Simulation summary

Σ5(310) tungsten grain boundary with boron segregated to interstitial site 1 in a 4-fold supercell | PET-MAD (a learned potential) | energy of segregation per defect -3.94 eV | excess free volume 0.369 Å
Ga substituting for Si in plane 2 (site 2, 4 Si neighbors) at the a-Ti0.33Si0.67/Si interface, sample 2 | PET-MAD (a learned potential, unrelaxed) | segregation energy with respect to a bulk site -0.239 eV
O2 on a monolayer of Pt on Ir(111), with oxygen at 3/8 ML, beside the pair | the mean of r²SCAN and BEEF-vdW | dissociation barrier of O2 1.1 eV | E_ads(O2, dissociative) 0.899 eV | work function before O2 adsorption 6.23 eV
oxygen on the (0001) face of cobalt | BEEF-vdW (Quantum ESPRESSO) | O adsorption energy at 1/4 ML coverage -2.62 eV | E_ads(O) from 1/4 to 1/2 ML -1.65 eV | E_ads(O) from 1/2 to 1 ML -0.892 eV | ΔΦ at 1/4 ML 0.69 eV
As_Si at the a-Ti0.33(Si,Ge)0.67/Si0.5Ge0.5 contact (sample 4, plane 5, site 1, neighbours: 1 Ge, 3 Si) | a tunnelling model on r²SCAN (our DFT code, unrelaxed) | log10(ρc [Ω·cm²]) -9.55
(10-12) GB in Ru (configuration 2) with interstitial O at site 1 | PET-MAD (a learned potential) | energy of segregation per defect -1.33 eV | specific grain-boundary energy 0.75 J m-2 | excess free volume 0.247 Å
Ru grain boundary on (10-13) with interstitial hole 1 occupied by C | LDA (CP2K, unrelaxed, minimal basis) | resistance-area product 0.2734 fΩ m²
Ge migration along Si⁰–Ge–CH2 (Ge substituting for Si³⁺ and CH2 for O) at the Si(110)/SiO2 interface (model G, entry 7, Si–Si distance 2.42 Å, Si–O–Si angle 128°) under +4.0% strain | PET-MAD (a learned potential) | formation energy referenced to the atom in crystalline Si 1.86 eV | E_final − E_initial for the jump 0.228 eV
insertion B(OH) + H3Si–OH → H3Si–B(OH)–OH | OrbMol (a learned potential, on PBE0 structures) | entrance-channel well depth -21.41 kJ/mol | ΔE‡ for insertion 31.42 kJ/mol | reaction energy E_rxn -243.45 kJ/mol
O2 on a monolayer of Au on Nb(110), with oxygen at 1/2 ML | PET-MAD (a learned potential) | dissociation barrier of O2 1.5 eV | E_ads(O2, dissociative) 0.664 eV
exchange reaction of COF2 with F3Si-OCF3 | r²SCAN-D4 (Psi4) | energy barrier 1.426 eV | E(products) − E(reactants) -0.435 eV
Sn-for-Ge substitution at plane 4, site 5 (1 Ge + 3 Si coordination) in wide sample 3 of the a-Ti0.50(Si,Ge)0.50-on-Si0.5Ge0.5 contact | HSE06 + SOC | segregation energy with respect to a bulk site 0.0422 eV | electron barrier height shift -0.0109 eV
Sb-doped a-Ti0.50(Si,Ge)0.50/Si0.5Ge0.5 contact (sample 4, dopant on Ge site 4 in plane 4, with 3 Ge and 1 Si neighbors) | PET-MAD (a learned potential, unrelaxed) | segregation energy with respect to a bulk site -0.0705 eV
a Σ19(331) grain boundary in Ir with Si for its roomy atom | PET-MAD (a learned potential) | energy of segregation per defect -0.824 eV | excess free volume 1.02 Å
(10-11) grain boundary in Ru with vacancies at both the loose site and the tight site in a 2-fold supercell | PET-MAD (a learned potential) | energy of segregation per defect 0.0214 eV | excess free volume 0.687 Å
O–Si(IV)–O diffusion step for germanium at the model D interface between Si(110) and SiO2 (around site 20, Si–O–Si angles of 140° and 144°) with -5.0% applied strain | PET-MAD (a learned potential) | formation energy referenced to the atom in crystalline Si 4.42 eV | activation barrier E_a for the diffusion jump 0.482 eV
insertion Ga(GeH3) + H3Sn–OH → H3Sn–Ga(GeH3)–OH | CCSD(T) at the basis limit | entrance-channel well depth 56.87 kJ/mol | ΔE‡ for insertion -33.49 kJ/mol | reaction energy E_rxn -162.13 kJ/mol
oxygen on Re(0001), after 300 L of O2 at 600 K | kinetic Monte Carlo on PET-MAD (a learned potential) | coverage of adsorbed oxygen 0.85 ML
Σ5(310) Cu grain boundary (variant 2) co-doped with C (interstitial site 2) and S (tight substitutional site) | r2SCAN | energy of segregation per defect -0.614 eV | specific grain-boundary energy 0.305 J m-2 | excess free volume 1.42 Å | resistance-area product 1.180 fΩ m²
Ir Σ19(331) grain boundary | PET-MAD (a learned potential) | specific grain-boundary energy 1.31 J m-2 | excess free volume 0.312 Å
6-fold supercell of a Σ3(112) molybdenum boundary with O inserted in cavity 1 and its roomy-site atom and tight-site atom each replaced by S | r2SCAN | energy of segregation per defect -1.40 eV | specific grain-boundary energy -0.244 J m-2 | excess free volume 0.572 Å | resistance-area product 0.9916 fΩ m²
molecule with the structural formula H2(HO)Si-OH | ωB97M-V (PySCF, basis: jun-cc-pV(Q+d)Z) | Si-O bond energy 5.646 eV | E(products) − E(reactants) for reaction with one F atom -1.198 eV
B substituting for Si in plane 3 (site 2, 4 Si neighbors) at the a-Ti0.50Si0.50/Si interface, sample 22 | PET-MAD (a learned potential, unrelaxed) | segregation energy with respect to a bulk site -0.07 eV
oxygen on a monolayer of Os on Au on Pt(111) at +8.3% strain | PET-MAD (a learned potential) | O adsorption energy at 1/4 ML coverage -5.82 eV | E_ads(O) from 1/4 to 1/2 ML -4.18 eV | E_ads(O) from 1/2 to 1 ML -2.88 eV | perpendicular O vibrational frequency at 1/4 ML 351 1/cm